delta-calcium tellurite
functional: r2SCAN with spin–orbit coupling
hole-band spin splitting: 0.00 meV
spin-splitting energy ΔE (CB): 0.00 meV

Y(OH)Se in #11
functional: r2SCAN with spin–orbit coupling
hole-band spin splitting: 0.00 meV
valence-band spin-splitting coefficient α: 0.00 eV Å
spin-splitting energy ΔE (CB): 0.00 meV
conduction band spin splitting parameter αc: 0.00 eV Å

K4CuAgSb2 (potassium copper silver antimonide) in #12
functional: r2SCAN with spin–orbit coupling
hole-band spin splitting: 0.00 meV
valence-band spin-splitting coefficient α: 0.00 eV Å
spin-splitting energy ΔE (CB): 0.00 meV
conduction band spin splitting parameter αc: 0.00 eV Å

SrPb2CdCl8 (strontium lead cadmium chloride) in #10
functional: r2SCAN with spin–orbit coupling
hole-band spin splitting: 0.00 meV
valence-band spin-splitting coefficient α: 0.00 eV Å
spin-splitting energy ΔE (CB): 0.00 meV
conduction band spin splitting parameter αc: 0.00 eV Å

Ac2HfP2N6 in #166
functional: r2SCAN with spin–orbit coupling
hole-band spin splitting: 0.00 meV
valence-band spin-splitting coefficient α: 0.00 eV Å
spin-splitting energy ΔE (CB): 0.00 meV
conduction band spin splitting parameter αc: 0.00 eV Å

BaV8O21 (barium vanadium oxide) in #2
functional: r2SCAN with spin–orbit coupling
hole-band spin splitting: 0.00 meV
valence-band spin-splitting coefficient α: 0.00 eV Å
spin-splitting energy ΔE (CB): 0.00 meV
conduction band spin splitting parameter αc: 0.00 eV Å

TaBr2F2 in #71
functional: r2SCAN with spin–orbit coupling
hole-band spin splitting: 0.00 meV
valence-band spin-splitting coefficient α: 0.00 eV Å
spin-splitting energy ΔE (CB): 0.00 meV
conduction band spin splitting parameter αc: 0.00 eV Å

p-dichlorobenzene (C6H4Cl2) in #14
functional: r2SCAN with spin–orbit coupling
hole-band spin splitting: 0.00 meV
valence-band spin-splitting coefficient α: 0.00 eV Å
spin-splitting energy ΔE (CB): 0.00 meV
conduction band spin splitting parameter αc: 0.00 eV Å

Na2MgF4 in Pbam
functional: r2SCAN with spin–orbit coupling
hole-band spin splitting: 0.00 meV
valence-band spin-splitting coefficient α: 0.00 eV Å
spin-splitting energy ΔE (CB): 0.00 meV
conduction band spin splitting parameter αc: 0.00 eV Å

Tl2TiBrCl5 in #107
functional: r2SCAN with spin–orbit coupling
hole-band spin splitting: 0.00 meV
spin-splitting energy ΔE (CB): 0.00 meV

K2LiBP2O8 in #14
functional: r2SCAN with spin–orbit coupling
hole-band spin splitting: 0.00 meV
valence-band spin-splitting coefficient α: 0.00 eV Å
spin-splitting energy ΔE (CB): 0.00 meV
conduction band spin splitting parameter αc: 0.00 eV Å

Bi2SnSe4 (bismuth tin selenide) in #63
functional: r2SCAN with spin–orbit coupling
hole-band spin splitting: 0.00 meV
valence-band spin-splitting coefficient α: 0.00 eV Å
spin-splitting energy ΔE (CB): 0.00 meV
conduction band spin splitting parameter αc: 0.00 eV Å